formula & symmetry & system & method & surface energy [J/m²] \\
\hline
LiAg intermetallic & No. 194 & (10-10) surface, 12.7 Å thick & PBE & 0.65 \\